DFT results

The band of the O-H stretch of weakly hydrogen-bonded OH bonded to Si (the higher in wavenumber of 2 such; 2 modes per cell) at the reacting site before the step O-SiMe3* + SiCl4 → O-SiCl3* + SiMe3Cl (earlier: SiMe3(NMe2) binds at O-H and loses NMe2 as HNMe2) on (101) surface of α-cristobalite SiO₂ with 4.9 Q³ silanols/nm² (1.6 nm² cell) was studied in r2SCAN+rVV10 (remark: such values missed their lab check in r2SCAN+rVV10; rough for a hydrogen-bonded group), where its 0→1 transition wavenumber (Morse oscillator estimate) equals 3556 cm-1.